{"formula": "Cu 6-atom cluster on dimerized Si(100)-(2×1) carrying a single Cl on every dimer atom", "case": "lowest flat-lying form", "xc": "r²SCAN+rVV10", "remark": "an atom lies within the surface; the flat form isn't level", "shortest Cu-Cu bond length in the cluster [Å]": 2.33, "shortest interatomic distance to Cl in the surface [Å]": 2.32, "cluster net charge from Bader analysis [e]": 0.82, "cluster-projected net spin moment, Hirshfeld scheme [Bohr magnetons]": 0.0, "adhesion energy relative to the free cluster frozen in its supported geometry (positive = bound) [eV]": 7.01}